Calculated properties

[r2SCAN] Al4In2P3Sb3 in P3m1, silicon dopant on an aluminum site (site 2 of 4), dopant: Si, 6.25%: lattice constant a = 4.218 Å, lattice constant c = 20.62 Å, mean distance from the doped site to its 4 nearest neighbours = 2.520 Å, change in volume per atom = -0.101 %
[r2SCAN] ScAg3Zn2 in P63/mmc: lattice constant a = 4.494 Å, lattice constant c = 11.81 Å, density = 8.028 g/cm³, mean distance to the nearest neighbour = 2.712 Å, shortest distance between two atoms = 2.595 Å